Computed values

1. alpha-quartz O2Si, P dopant on a Si site complexed with a P dopant on a Si site, N↑ − N↓ equivalent to 1 μB at q = -1 and 0 μB at q = -2, higher-lying local minimum at q = -2: HISS (remark: one charge is never the lowest (negative U); it has rearranged away from the named sites; one vibration describes it poorly; such barriers missed their lab check, and real ones can be far lower) classical electron-capture energy barrier from the crossing of the configuration-coordinate curves, initial charge -1 0.16 eV, electron capture barrier from Marcus theory (initial charge state -1) 0.07 eV, Marcus activation energy for hole capture by the defect in charge state -2 2.06 eV
2. the gas-phase oxidative addition IrCl(CO)3 + SiH2Cl2 → IrH(SiHCl2)Cl(CO)3: transition-state theory with Eckart tunneling on ωB97M-V//ωB97X-D3(BJ) (remark: this method missed its lab check on rates; may be far slower at low pressure) log10 of the high-pressure-limit rate constant (cm³ molecule⁻¹ s⁻¹) at 100 °C -17.7, log10 of the high-pressure-limit rate constant (cm³ molecule⁻¹ s⁻¹) at 200 °C -17.2, log10 of the high-pressure-limit rate constant (cm³ molecule⁻¹ s⁻¹) at 300 °C -16.8, log10 of the high-pressure-limit rate constant (cm³ molecule⁻¹ s⁻¹) at 400 °C -16.6
3. Rh interstitial in a-Ta3N5, charge state +3, EF at midgap, averaged over the lowest-energy site of each cell: PBEsol on r²SCAN geometries (remark: not checked against measurements; a learned potential made the glass) solution energy with respect to elemental bulk Rh -0.54 eV, solution energy relative to an isolated Rh atom -7.22 eV
4. ZrSiO4 [I41/amd], N on O's site next to a vacancy of O, charge 0, spin 1/2, about Cs symmetry, nucleus: Zr with 6 O at 2.07 to 2.27 Å and 1 N at 2.12 Å, 3.06 Å from the atom with the most spin: r²SCAN on HSE06 geometries (remark: this charge is never the stable one) quadrupolar coupling constant of ⁹¹Zr -42.5 MHz, Voronoi atomic spin population ρ 0.044 electrons
5. BN [F-43m], C on B's site, net spin 0 μB at charge +1 and 1 μB at charge 0: DFT (r2SCAN) (remark: one charge is never the lowest (negative U); such values missed their lab check) Franck–Condon relaxation energy in charge state +1 after a vertical transition from charge state 0 1.92 eV, dimensionless Huang–Rhys coupling constant S for the defect relaxing in charge state +1 from its charge 0 geometry 18, effective vibrational quantum ħΩ at charge +1 along the generalized coordinate Q between charge states +1 and 0 104 meV, effective vibrational quantum ħΩ at charge 0 along the generalized coordinate Q between charge states +1 and 0 80 meV, emission bandwidth at 0 K for hole capture by a center of charge 0 0.76 eV
6. H-capped Ge(111) (every first-layer Ge bearing a single H), ordered monolayer of the alkene C12H7F17 (Ge-H* + R-CH=CH2 → Ge-CH2CH2R*, R = 1H,1H,2H,2H-perfluorodecyl): r²SCAN+rVV10 on rev-vdW-DF2 geometries (remark: this kind of calculation missed its lab check) packing density with the lowest energy per molecule among 2.41, 2.89 and 3.61 2.89 molecules/nm²
7. an extra Mo atom in amorphous ZrSiO4, charge 0, mean over cells: DD-PBE0 on r²SCAN geometries (remark: not checked against measurements; a learned potential made the glass; charge or spin leaves the guest in some cells; an electronic state is unsure) activation barrier for moving 10 Å from the ground-state site 2.22 eV
8. a-InGaZnO4 at a low density of 4.75 g/cm³, O atom (neighbours Ga at 1.85 Å (which has 5 O), Ga at 1.90 Å (5 O), Ga at 1.91 Å (5 O)), non-defective cell, melt-quench realization 5, spectrum broadened by 1 eV, photon energies calibrated using the experimental ZnO peak: r²SCAN with a full core hole (remark: not checked against measurements; a learned potential made the glass) oxygen K-edge photoabsorption cross section at peak 1 of 3 1.25 Mb, X-ray absorption cross-section σ at the 2nd of 3 O K-edge peaks 0.94 Mb, σ_abs at the 3rd of 3 O K-edge peaks 0.48 Mb
9. In diffusion along the Σ7 (21-30)[0001] symmetric tilt grain boundary in hcp Ru: DFT-PBEsol (remark: the same calculation in r2SCAN missed its lab check) energy change on segregation from the lowest-energy site in bulk Ru (negative if energetically favourable) -1.85 eV
10. complexation reaction [V(H2O)6]³⁺ + C6H4O2²⁻ = [V(C6H4O2)(H2O)4]⁺ + 2 H2O in water, ligand, in any protonation state: catecholate: LC-ωPBE-D3(BJ)/SMD//B3LYP-D4 with no outer waters (remark: the same calculation in ωB97M-V/SMD missed its lab check; the method's mean absolute error on like measurements is 10.4 log units) lg K for complex formation at 25 °C 45.8
11. tetragonal O3SrTi, La dopant on a Sr site complexed with an O vacancy, charge +3, on the O site with 2 Ti at 1.96 Å and 4 Sr at 2.67 to 2.85 Å, atom: Sr with 12 O at 2.62 to 3.07 Å, 4.8 Å from the defect: PBEsol ΔSCF on r²SCAN geometries (remark: such values missed their lab check, which had only other elements) Sr 3d core-level binding energy shift from the defect-free crystal 0.07 eV
12. amorphous Ga-Zn oxide (Ga:Zn = 5:1), Ga atom (bonded to 4 O; 3.96 Å from the defect) at interstitial H (charge -1; as H on metal; nearest metals Ga at 1.7 Å, Zn at 1.7 Å, Ga at 3.0 Å, Ga at 3.1 Å and Ga at 3.2 Å): HSE06 on r²SCAN geometries (remark: such values missed their lab check; a learned potential made the glass; usually not the lowest form at this charge; includes a lasting rearrangement of the glass) nuclear quadrupole coupling constant C_Q of ⁷¹Ga 16.1 MHz
13. a-GaZnO (Ga:Zn = 1:2), O atom (neighbours Zn at 1.88 Å (which has 4 O), Zn at 1.89 Å (3 O), Zn at 1.91 Å (4 O); 3.21 Å from the defect) at an O vacancy (charge 0; the missing O was bonded to 1 Ga and 3 Zn; nearest metals Zn at 1.6 Å, Zn at 1.7 Å, Ga at 1.8 Å, Zn at 2.3 Å and Zn at 3.5 Å), 1 eV smearing, energy calibration from the experimental ZnO peak position: r²SCAN with a full core hole (remark: not checked against measurements; a learned potential made the glass) oxygen K-edge photoabsorption cross section at peak 1 of 4 1.00 Mb, X-ray absorption cross-section σ at the 2nd of 4 O K-edge peaks 0.77 Mb, σ_abs at the 3rd of 4 O K-edge peaks 0.56 Mb, cross section at the 4th of 4 maxima in the O K-edge XANES 0.53 Mb
14. monoclinic HfO2, N dopant on an O site complexed with a Zr dopant on a Hf site, O site (4 × Hf, 2.14–2.25 Å), q = -1: DFT (r2SCAN) Bader effective charge of an individual O atom at a distance of 4.7 Å from the defect center -1.30 e
15. bare diamond(100), with symmetric dimers (2×1), surface C atom (bonded to 3 C, and to Si of the adsorbate; 0.2 Å above the adsorbate-free surface's top heavy atom) beside reacted SiMe3Cl (split into C2H6ClSi (on C) and CH3 (on C)), coverage 0.99 per nm²: PBEsol ΔSCF on r²SCAN+rVV10 geometries (remark: its lab check passed, but had no case like this; other products may be lower) EB(C 1s) (adsorbate-free surface E_vac = 0, calibrated to one experimental line) 290.36 eV, C 1s binding energy shift relative to the substrate peak -0.70 eV
16. AlAs8Ga7 [F-43m, cubic], Ca dopant on an Al site, atomically ordered alloy: DFT (r2SCAN) number of unpaired electrons in the 0 charge state 1, number of unpaired electrons in the -1 charge state 0.0, Ca site-projected magnetic moment inside the PAW augmentation sphere, defect charge 0 0.04 μB
17. wurtzite AlN(0001) film sandwiched between two Pt(111) electrodes under short-circuit boundary conditions, 8 cation planes thick, fcc Pt strained to fit the film, abrupt single-domain model, with 2/3 N added for each outermost cation at its top interface, polarized away from the top interface: LDA on r²SCAN+rVV10 geometries (remark: not checked against measurements; an electrode reconstructed) out-of-plane internal field E_int in the film (positive if parallel to the polarization) -1.8 MV/cm
18. Ga-for-Ru substitution in amorphous Ru80P20, mean value over the sites sampled: DFT (r2SCAN) (remark: not checked against measurements; a learned potential made the glass) formation energy of the substitutional atom, bulk Ga and Ru references -0.68 eV
19. aqueous cleavage of the Si-O bond of the silicon oxynitride cluster model Si(NH2)3-OSiH3 by F⁻ with NH4⁺, microsolvated by 3 additional H2O, c(preassociated etchant) = 1 mol/L, associative path: ωB97M-V/SMD//B3LYP-D4 (remark: this method missed its lab check) G_rel of the 3rd intermediate (adduct, T = 25 °C, zero at isolated reactants) -26.7 kJ mol⁻¹, free energy of the Si–O bond-breaking transition state TS4 relative to the isolated reactants at 25 °C 32.5 kJ mol⁻¹, relative free energy of the product complex (PC) at 25 °C, with the sum of the isolated reactants set to zero -10.0 kJ mol⁻¹
20. CH2CHCH2* dissociation to CH2CHCH* and H* on the Al/Rh-terminated RhAl(110) surface at a preadsorbed Al(CH3) coverage of 4.0 nm⁻², 1.01 nm² surface supercell: harmonic transition-state theory on RPBE//rev-vdW-DF2 decadic logarithm of the forward rate coefficient in s⁻¹ at 200 °C 1.5, decadic logarithm of the forward rate coefficient in s⁻¹ at 300 °C 3.5, decadic logarithm of the forward rate coefficient in s⁻¹ at 400 °C 4.9, base-10 logarithm of the per-site reverse rate constant in s⁻¹ at 300 °C and unit coverages 8.6
21. the aqueous cleavage of the Sn-O bond of Sn(OH)3-OSn(OH)3 (a cluster model of SnO2) by acid hydrolysis with H3O⁺, 6 further explicit waters, etchant at 1 mol/L, hydrolysis: PBE0-D3(BJ)/SMD//B3LYP-D4 (remark: this method missed its lab check; the change with temperature is unreliable; the metal has fewer neighbors than in many solids, so may react far more easily than its film; the metal may hold too few waters; ωB97M-V's barriers on metals are below measured ones; forms with a further bridge, which can be much lower, were left out) log10 of the reaction rate per bond in 1/s from the Eyring equation at 80 °C with 1 M etchant 5.2, log10 of the reaction rate per bond in 1/s from the Eyring equation at 160 °C with 1 M etchant 6.5
22. transition state of fluorine in-diffusion at the silicon-terminated ZrSi2(021) surface, axes c < a < b, 1.6 F atoms/nm², between its most stable site on the surface and that up to 2.58 Å deep: rev-vdW-DF2 greatest distance moved by a host atom 1.80 Å, deformation energy E_def of the host lattice 2.00 eV
23. an N vacancy with added F near the interface of Si3N4 on the polar faces of GaN, 1.4 Å into the GaN from interface 1, the Ga face, (0001), of GaN against Si3N4: hybrid DFT (HSE06) (remark: one site in one model; shallow levels aren't counted) thermodynamically stable charge state for EF at the GaN valence band maximum 2 e, lowest-energy charge state with the Fermi level at the GaN CBM 0.00 e
24. CZr [Fm-3m, cubic], dissolved Mo, chemical-potential range limited by precipitation of the pure elements or by vacancies forming spontaneously, without other compounds as competing phases: RPBE on r²SCAN geometries (remark: not checked against measurements) equilibrium Ea for interstitial diffusion from the ground-state site, Zr-rich 8.03 eV, equilibrium Ea for interstitial diffusion from the ground-state site, C-rich 8.91 eV
25. thermal ALD of NiSi on Ni/Si-terminated NiSi(010) (axes b < a < c) from Ni(CH2CHCH2)Cp, then SiH3N(CH3)2, doses: 10 Pa for 2 s then 100 Pa for 10 s, with 5 s purges: a mean-field microkinetic model on optB88-vdW//rev-vdW-DF2 (worse than guessing on published processes) (remark: this model missed its lab check; growth from the precursor alone may be false; the precursor already loosens a ligand as it lands; the model has no sink for the precursor's carbon, so any that stays limits growth; saturation is unsure, as dense layers rebuild the surface; no growth of NiSi, with solid C favoured; that may be false, as this functional puts deposition too far uphill; a gap in growth may be false, as a full layer can jam in the model) net Ni atom uptake per ALD cycle at 300 °C 0.11 atoms/nm², net Si atom uptake per ALD cycle at 300 °C 0.23 atoms/nm², net Ni atom uptake per ALD cycle at 400 °C 0.00 atoms/nm², net Si atom uptake per ALD cycle at 400 °C 0.00 atoms/nm²
26. monoclinic Ga2O3, Mo dopant on a Ga site, charge +1, spin 1, on the Ga site with 6 O at a mean 2.00 Å, about C1 symmetry, nucleus: Ga with 4 O at 1.82 to 1.87 Å, 3.36 Å from the atom with the most spin: PBEsol on HSE06 geometries (remark: the isotropic part lacks core polarization) isotropic hyperfine parameter a(⁶⁹Ga) 45.5 MHz, ⁶⁹Ga anisotropic hyperfine parameter b (A∥ = a + 2b) 1.94 MHz
27. β-Si3N4 (0001) with surface densities of 6.0 nm⁻² for NH2 and 6.0 nm⁻² for NH, C atom (in a molecule with no bond to the surface; bonded to 3 H and C; one of 9 alike) of intact adsorbed Ta(NtBu)(NEt2)3, adsorbate coverage of 0.67 per nm²: r²SCAN+rVV10 interatomic distance between bonded C and H atoms 1.09 Å, bonded C–C distance 1.52 Å, z coordinate relative to the highest non-hydrogen atom of the slab without adsorbate 2.7 Å
28. zircon-type HfO4Si, Al dopant on a Si site complexed with a P dopant on a Si site, charge -1, spin 1/2, about C1 symmetry, nucleus: P with 4 O at 1.60 to 1.69 Å, part of the defect and with the most spin: DD-PBE0 on HSE06 geometries (remark: this charge is never the stable one) Voronoi atomic spin population ρ 0.481 electrons
29. V_N–2H complex near the Al2O3/Al0.25Ga0.75N(0001) interface, at a depth of 1.5 Å in Al0.25Ga0.75N, measured from interface 1 between its Ga face (0001) and Al2O3: HISS (remark: one site in one model; the defect moves or rebonds away from this site; not checked against measurements) −ΔE for the capture of 2 free H atoms, with q = +1 before and after capture 3.61 eV
30. the reaction Cu(CF3C(O)CC(CF3)O)(vtms)* → Cu(vtms)* + CF3C(O)CC(CF3)O* on Al/Cu-terminated θ-CuAl2(101), vtms: vinyltrimethylsilane, SiC5H12: harmonic transition-state theory on r²SCAN+rVV10//rev-vdW-DF2 (remark: the same calculation in rev-vdW-DF2 missed its lab check on barriers; the saddle has no imaginary mode on a rigid slab) base-10 logarithm of the per-site reverse rate constant in s⁻¹ at 300 °C and unit coverages 5.2
31. an extra F atom in amorphous Ru50Ta50, mean over cells, most stable site half filled in equilibrium with ideal F2 gas: PBEsol on rescaled r²SCAN geometries (remark: not checked against measurements; a learned potential made the glass) base-10 logarithm of the gas pressure in bar at 25 °C -54.7, base-10 logarithm of the gas pressure in bar at 100 °C -42.0, base-10 logarithm of the gas pressure in bar at 400 °C -19.5
32. ScF3(100), fivefold site, ligand transfer F* + CCl4 → Cl* + CFCl3, which hands Cl to a top Sc atom (originally bonded to 5 F), surface unit cell of 1.62 nm²: rev-vdW-DF2//r²SCAN+rVV10 (remark: r2SCAN+rVV10 missed its lab check on barriers; the saddle may be that of another motion) forward activation barrier starting from the adsorbed reactant 0.76 eV, ΔETS (relative to the separated reactants) 0.22 eV, reverse activation barrier relative to the adsorbed products 0.36 eV, effective barrier including desorption, defined as the largest rise from any state to a later state 0.76 eV